First-principles data

formula & space group & functional & formation energy [eV per atom] \\
\hline
Na5Pu3O12 & P-6, no. 174 & r²SCAN & -2.4 \\
AgTcF7 & P1 & r2SCAN+rVV10 & -2.0 \\
BaGa2Se4 & Cccm, no. 66 & r2SCAN+rVV10 & -1.3 \\
KLuPtHfO6 & R3 & r2SCAN+rVV10 & -2.5 \\
W5BP3 & P6_3/mcm, no. 193 & GGA-PBE & -0.1 \\
Hf2CrFeGe2 & P2_1/m, no. 11 & r²SCAN & -0.5 \\
GdCoSi2 & Cmcm, no. 63 & GGA-PBE & -0.8 \\
ScMg5Cu3 & C222, no. 21 & r²SCAN & -0.1 \\
lanthanum oxyhydroxide (LaO(OH)) & P2_1/m, no. 11 & r²SCAN & -2.8 \\
La2CeTe2Br5 & I4/mmm, no. 139 & r2SCAN+U & -2.0 \\
V2BAs & P6_3/mmc, no. 194 & GGA-PBE & -0.5 \\
Li2MgO2 & P2_1/c, no. 14 & r²SCAN & -2.3 \\